Calculated properties

Formula; Symmetry; Functional; Energy of formation [eV per atom]
AuTeCl7; P-1; r2SCAN+rVV10; -0.66
Yb4Ni6Al23; C2/m; r2SCAN meta-GGA; -0.50